DFT results

[r2SCAN molecular dynamics] reconstructed adsorbate-free β-Si3N4(0001), one impact of a neutral 50 eV Ar atom, incident 75° off normal, on a line 1.55 Å from N 0.5 Å below the top and 1.64 Å from Si 0.9 Å below the top, slab at 0 K (remark: one trajectory, not a mean): final E_k(remaining atoms) at t = 188 fs = 3.40 eV, ΔE_pot(t_end = 188 fs) = 3.18 eV, cumulative energy removed by heat-bath damping at the end of the run (t = 188 fs) = 2.93 eV
[r2SCAN molecular dynamics] initially bare Cu(111), after adding 9.1 Cl per nm², one impact of a neutral 25 eV Ar atom, incident along the normal, aimed at a point 0.1 Å from the middle of the widest gap between the top atoms, on a line that passes 0.09 Å from Cu 0.5 Å below the top and 1.39 Å from Cu 2.5 Å below the top, slab at 0 K (remark: the total energy wasn't well conserved; the adsorbed layer starts crowded, so much of this may come from its strain's release; one trajectory, not a mean): final E_k(remaining atoms) at t = 539 fs = 4.32 eV, ΔE_pot(t_end = 539 fs) = 4.81 eV, cumulative energy removed by heat-bath damping at the end of the run (t = 539 fs) = 12.97 eV
[r2SCAN molecular dynamics] fluorinated (-111) facet of m-HfO2 carrying 18.3 F per nm², one impact of a neutral 25 eV Ne atom, 0° incidence, line of flight 1.14 Å from F located 1.0 Å above the top and 1.30 Å from Hf located 0.5 Å under the top, surface temperature 0 K (remark: one trajectory, not a mean): final E_k(remaining atoms) at t = 242 fs = 9.71 eV, ΔE_pot(t_end = 242 fs) = 11.26 eV, cumulative energy removed by heat-bath damping at the end of the run (t = 242 fs) = 4.35 eV
[r2SCAN molecular dynamics] amorphous SiO2 with 4.1 Si-CH3 per nm², one impact of a neutral 15 eV Ar atom, incident along the normal, on a line that passes 0.98 Å from H 1.2 Å above the top and 1.54 Å from H 1.4 Å above the top, slab at 0 K (remark: the total energy wasn't well conserved; one trajectory, not a mean; a learned potential made the glass): final E_k(remaining atoms) at t = 542 fs = 3.95 eV, ΔE_pot(t_end = 542 fs) = 3.27 eV, cumulative energy removed by heat-bath damping at the end of the run (t = 542 fs) = 9.27 eV